First-principles data

crystal  space group  case  functional  result
Co3NiCu2  P-6m2  -  r2SCAN  mean atomic volume 11 A^3/atom
(11$\bar{2}$0)-oriented trigonal CdZn$_2$Se$_2$Te surface  P3m1  6.3 Å film  HSE06  ionization potential (IP) 6.1 eV
monoclinic SrBi$_2$O$_4$  C2/m  point defect $\mathrm{Se_{Bi}}$ (site 2 of 2), 1 in 8  r2SCAN+rVV10  unit-cell parameter a 19.07 angstrom; unit-cell parameter b 4.345 angstrom; unit-cell parameter c 6.092 angstrom; doped-site bond distance d$_{avg}$, averaged over the 4 nearest neighbours 1.918 angstrom; volume change per atom 0.850 %
(110)-oriented tetragonal WFe$_5$Al$_4$ surface  P4/mmm  8.1 Å film  HSE06  calculated band-gap energy 0.0 eV